Calculated properties

r2SCAN+rVV10//rev-vdW-DF2 gives the reaction NH3* + O* → NH2* + OH* on Ir(111) precovered with 6.8 CN per nm² (1.03 nm² cell) (remark: the same calculation in rev-vdW-DF2 missed its lab check on clean surfaces' barriers; the layer rearranges into a higher form than its reference, and a lower one may exist; the search may have missed a lower arrangement of the layer) an ETS − EIS, with the reactants adsorbed separately as the initial state of 1.50 eV, an activation barrier for the back reaction starting from separately adsorbed products of 0.69 eV and a ΔETS relative to the clean surface (gas-phase reference for both) of 0.51 eV.